Computed values

## Co substituting for Si at the coincidence interface of B20 CoSi(001) with N-terminated TiN(111), substituting on the most compressed Si site, one antisite atom per 1.15 nm², matched at 6:15 surface cells, rotated by 0°, TiN strained by 1.5% and -2.4%
r2SCAN results
remark: not checked against measurements; an idealized interface, with no sites tried inside the TiN; the host has moments that may be an artifact; the interface was relaxed in a higher electronic state
energy of the segregated solute minus that of the solute on a substitutional site in bulk CoSi: -0.95 eV

## Al substituting for Si at the coincidence interface between O-terminated α-quartz SiO2(0001) and B20 CoSi(001), one solute atom per 1.54 nm², matched at 8:7 surface cells, rotated by 0°, SiO2 strained by 2.9% and 1.8%
PBEsol results
remark: not checked against measurements; an idealized interface, with no sites tried inside the SiO2; the partner has distorted; the host has moments that may be an artifact; the interface was relaxed in a higher electronic state
lowest segregation energy, referenced to a substitutional site in bulk CoSi (negative values favour segregation): -0.97 eV